First-principles data

According to PBEsol, Be3ZnSe4 in P-43m (remark: without LO-TO splitting) has a highest zone-center phonon of 555 cm-1. At the r²SCAN level, FeCaSrBaO5 in Imm2, No. 44 (at 2 GPa) (remark: doubtful; without LO-TO splitting) shows a highest zone-center phonon of 570 cm-1. According to r²SCAN, In2MgSeSTe2 in P1, No. 1 (remark: without LO-TO splitting) has a highest zone-center phonon of 315 cm-1. According to PBEsol, Ge4STe3 in C2/m (remark: without LO-TO splitting) has a highest zone-center phonon of 169 cm-1.